Calculated properties

NiCuAl2 (Imm2) (-0.5% strain applied along the [001] axis) was studied in PBEsol (remark: doubtful), where its mean transverse strain equals 0.143 %.
Within PBEsol, KLaSn2O6 (P4/mmm) (-1.5% strain applied along the [001] axis) is found to have a mean transverse strain of 0.380 %.
Within PBEsol, ordered Hf0.5Zr0.5O2 (I4_1/a) (-1.2% strain applied along the [001] axis) is found to have a mean transverse strain of 0.136 %.
Within PBEsol, Pt2Si (P-62m) (+1.5% uniaxial strain along [1-100]) is found to have a mean transverse strain of -0.665 %.
Within PBE, ScSnSe2I (I-4m2) (+1% strain applied along the [001] axis) is found to have a mean transverse strain of -0.301 %.
Within PBEsol, TiMoN (I-4m2) (+1% uniaxial strain along [001]) is found to have a mean transverse strain of -0.236 %.
ordered W2Ga0.5Al0.5C (P-6m2) (+0.5% strain applied along the [0001] axis) was studied in PBEsol, where its mean transverse strain equals -0.230 %.
ScGe2SbTe5 (P3m1) (+1.6% strain applied along the [1-100] axis) was studied in rev-vdW-DF2, where its mean transverse strain equals -0.424 %.
ordered Si0.5Ge0.25Sn0.25 (P-4m2) (+0.8% strain applied along the [110] axis) was studied in PBE, where its mean transverse strain equals -0.211 %.
InGaMgO4 (R3m) (+1% strain applied along the [0001] axis) was studied in PBEsol, where its mean transverse strain equals -0.294 %.
ordered Y5Ge1.5Si1.5 (P-62m) (-2.25% strain applied along the [0001] axis) was studied in PBE, where its mean transverse strain equals 0.359 %.
InGaO3 (R-3) (-0.8% strain applied along the [0001] axis) was studied in PBEsol, where its mean transverse strain equals 0.254 %.